First-principles data

compound, symmetry, system, method, remark, result
orthorhombic GeHgSe, #31, ε_biax = +3.6% in the (001) plane, r2SCAN meta-GGA, doubtful: it relaxed to a cell whose proportions differ from the given one's by over 8%, volume 29 A^3/atom
orthorhombic As3Mg2PSn2, #38, -, HSE06 hybrid DFT, doubtful: it includes the strain energy of another functional's geometry, relative energy E_rel (reference: C2 ordering) 74.55 meV per atom
tetragonal BaCaNi2Si2, #99, -, DFT-LDA, doubtful: it includes the strain energy of another functional's geometry, E_f -0.5 eV atom⁻¹
VRh, Pmma, on the lattice of TaRh, r2SCAN meta-GGA, -, density of states within about 0.4 eV of the Fermi energy 1.304 states/eV per atom; Voigt–Reuss–Hill shear modulus 27.69 GPa; E_VRH 76.74 GPa; Poisson's ratio νH in the Hill approximation 0.386; polycrystalline longitudinal sound velocity 4.266 km/s; polycrystalline transverse sound velocity 1.841 km/s